DFT results

Compound & Theory & Remark & Shortest bond from adsorbate C to surface Rh [Å] & Shortest bond from adsorbate O to surface Rh [Å] & Shortest bond from adsorbate Si to surface Rh [Å] & Longest C-C bond length within the adsorbate [Å] & Longest C-O bond length within the adsorbate [Å] & O-Si bond length within the adsorbate [Å] \\
\hline
SiH₂OC(CH₃)(CHC(CH₃)(O)) on Rh(100) & rev-vdW-DF2 & some starts fell apart, so it may be short-lived & 2.10 & 2.01 & 2.32 & 1.51 & 1.40 & 1.77 \\